DFT results

When MoCl5 adsorbed on a full inhibitor layer of pivalic acid (bound by tBuCOOH → C5H9O2* + ½ H2; 3.9 per nm²), less one molecule per cell, on clean TiN(100) surface (at a gas pressure of 10 Pa, in a 1.78 nm² simulation cell) is calculated with transition-state theory on optB88-vdW//r²SCAN+rVV10 (remark: not checked against measurements; each molecule is taken to wait as the bound ion; the adsorbed precursor is ionized, so this holds only at about one per cell; with estimated vibrations), the log10 of the equilibrium fractional coverage by the intact molecule, ignoring reactions (400 °C) is -2.3.